Q: What does r²SCAN give for Mg diffusion along the Al(111)/Ti-terminated TiN(111) coincidence interface (13:12 surface unit cells, twist angle 16.1°, in-plane strain in TiN of -1.7% and -1.7%) (remark: this method missed its lab check; an idealized interface)?
A: The excess energy of Mg on a substitutional site over the most favorable Mg configuration there is 0.00 eV and the substitutional magnesium–aluminum vacancy pair energy relative to the most stable magnesium state there is 0.43 eV.

Task: estimate the PBEsol result for Mg migration along the Σ9 (221)[1-10] symmetrical tilt grain boundary in fcc Cu (remark: the same calculation in r2SCAN missed its lab check).
Answer: excess energy of Mg on a substitutional site over the most favorable Mg configuration there 0.00 eV, substitutional magnesium–copper vacancy pair energy relative to the most stable magnesium state there 0.04 eV and interstitial or interstitialcy Mg defect energy, with the most stable Mg state there as zero 0.86 eV